According to LAK on r2SCAN geometries, an H atom (neighbours Zn at 1.57 Å (which has 3 O), Zn at 1.85 Å (3 O); nearest O at 2.46 and 2.49 Å) at interstitial H (charge -1; as H on metal; nearest metals Zn at 1.6 Å, Zn at 1.8 Å, Ga at 2.5 Å, Zn at 3.1 Å and In at 3.2 Å) in amorphous phase of In-Ga-Zn-O with 1:3:6 cation stoichiometry (remark: such values missed their lab check, which had only other elements; a learned potential made the glass; usually not the lowest form at this charge) has a ²H quadrupolar coupling constant (C_Q) of 0.068 MHz and an EFG tensor asymmetry of 0.34.
According to r2SCAN+rVV10, the ligand transfer F* + Sn(CH3)4 → CH3* + SnF(CH3)3, which hands CH3 to a top Si atom (originally bonded to 3 O and 1 F) on α-cristobalite SiO2(101) with an F coverage of 4.9 nm⁻² (1.63 nm² supercell) (remark: this method missed its lab check on barriers) has a ΔE‡ relative to the adsorbed state of 1.77 eV, an ETS − E_separated reactants of 1.35 eV, a reverse barrier height referenced to the adsorbed products of 1.69 eV and an overall barrier height with desorption, max(Ej − Ei) for state j after state i of 1.77 eV.